At the rev-vdW-DF2 level, HCOO on F/Mo(110) at an F precoverage of 10.7 atoms/nm² (lateral cell area: 1.12 nm²) (remark: this method missed its lab check on clean surfaces; the layer rearranges into a higher form than its reference, and a lower one may exist; the layer has a lower arrangement that the search missed) shows a formation energy (against H2O(g), CH4(g) and H2(g)) of 0.10 eV and a change in adsorption energy from the clean surface (positive if weaker) of 0.26 eV.
According to r2SCAN+rVV10, the reaction C2H5O* + H2 → C2H6O + H* at a full inhibitor layer of iodoethane (bound by EtI + H* → C2H5* + HI; 4.5 per nm²) on amorphous Al₂O₃ with 7.2 OH per 100 Å² of surface (slab cell with a surface area of 1.11 nm²) (remark: one patch of a glass that a learned potential made; the slab has a lower form) has a Bader charge of the reacting O atom at the transition state of -1.29 e.
At the r2SCAN+rVV10//rev-vdW-DF2 level, solid Al(thf)Br3 (molecular crystal, space group P21, an ordered model of a disordered crystal) (remark: the same calculation in rev-vdW-DF2 missed its lab check on differences between like compounds; melting and decomposition are ignored) shows a log10 of the vapor pressure in Pa (25 °C) of -2.5, a log10 of the vapor pressure in Pa (75 °C) of 0.0, a log10 of the vapor pressure in Pa (125 °C) of 1.9, a log10 of the vapor pressure in Pa (175 °C) of 3.4 and a sublimation temperature at a vapor pressure of 1 Torr of 404 K.
At the a collision-limit estimate on CCSD(T)//PBE0-D3(BJ) with Lindemann falloff level, the gas-phase reaction CH3CH(CH3)NC(CH3)NC(CH3)CH3 → CH3C(CH3)NC(CH3)N + CH3CHCH3 (remark: not checked against measurements) shows a log10 of an upper bound on the rate constant in s⁻¹ (300 °C, in 100 Pa of N2) of -8.7.
According to HSE06 (partly with r2SCAN force constants) + 3- and 4-phonon and isotope scattering, cubic CdTe (remark: not checked against measurements) has a mean phonon scattering rate at 300 K (0.5 THz) of 5.5 ns⁻¹, a mean phonon scattering rate at 300 K (1 THz) of 61 ns⁻¹ and a mean phonon scattering rate at 300 K (1.5 THz) of 120 ns⁻¹.
At the PBEsol on r2SCAN geometries level, W_Ti in a-Ti₄₇N₃₃O₂₀ (site average) (remark: not checked against measurements; a learned potential made the glass) shows a substitution energy (against bulk W and bulk Ti) of 2.76 eV.
According to PBEsol on r2SCAN geometries, the recoil ejection of S from the surface of single-layer MoS₂ (kick 50° from the outward normal at a random open azimuth to the S atom, which has 3 S-Mo bonds to the surface and is outermost, 1.40 nm² cell at 0 K) (remark: not checked against measurements) has a frozen-atom removal energy (to take neutral S far away with every atom frozen) of 6.65 eV.
According to r2SCAN with semicore states, an O atom (bonded to 1 In, 1 Ga and 1 Zn at 1.83 to 2.15 Å) in a-In–Ga–Zn–O with cation ratio In:Ga:Zn = 5:1:3 (quenched structure 3, no defects) (remark: such values missed their lab check; a learned potential made the glass) has a quadrupole coupling C_Q of ¹⁷O of 3.33 MHz.
At the ωB97M-V//ωB97X-D3(BJ) level, gaseous GeH3(OtBu) (name: (tert-butoxy)germane) (remark: the ion is at best metastable) shows a Ge 4p share of the extra electron's orbital in the relaxed anion of 43 %, a O 2p share of the extra electron's orbital in the relaxed anion of 16 %, a H 1s share of the extra electron's orbital in the relaxed anion of 16 %, a Ge 4s share of the extra electron's orbital in the relaxed anion of 16 %, a share of the extra electron's orbital in the relaxed anion that lies outside the free atoms' occupied shells of 4 % and a root-mean-square radius of the extra electron's orbital in the relaxed anion of 2.1 Å.
At the PBE0-D3(BJ) level, the gas-phase reaction HfMeCl3 → HfCl3 + Me (remark: not checked against measurements) shows a bond dissociation enthalpy at 298 K of 317.9 kJ/mol and a reaction entropy at 298 K and 1 bar of 149 J/(mol K).
At the HSE06 + Boltzmann transport with a constant mean free path level, W₂As₃ [C2/m, no. 12] (r2SCAN-relaxed structure, b < c < a) (remark: the same calculation in r2SCAN missed its lab check) shows an apparent carrier density from the size of the mean Hall coefficient at 295 K of 3.75 ×10²² cm⁻³ and a Hall mobility at 295 K per nm of mean free path of 0.515 cm²/(V s).
At the B3LYP-D4/C-PCM level, the second intermediate in the aqueous cleavage of the Si-O bond of Si(OH)F2-OSiH3 (a cluster model of SiO2) by water (helped by acetic acid) (3 further explicit waters, etchant at 1 mol/L, associative path; at this point: adduct) shows a Si-O distance (bond to the leaving group) of 1.687 Å.